Computed values

Crystal & Theory & Result \\
\hline
Mg2Ge(110)/Cu2GeSe3(010) heterojunction & r²SCAN+rVV10 with HSE06 band edges & valence-band offset (Mg2Ge minus Cu2GeSe3) 0.223 eV; conduction-band offset (Mg2Ge minus Cu2GeSe3) 0.161 eV \\
RuAl(110)/β-YF3-type YF3(001) stack & r²SCAN+rVV10 & interfacial distance 1.97 Å \\